SrWN₃ [P1] | an optimally tuned hybrid (PBE-based) | tuned short-range Fock exchange fraction α: 11.3 % | position variance ⟨r²⟩ − ⟨r⟩² of the tuning Wannier function: 2.22 Å²
NiRhAs₆ [C2/m], (110)-oriented surface, ISPIN = 1 | r²SCAN+rVV10 | surface energy: 1.1 J m⁻²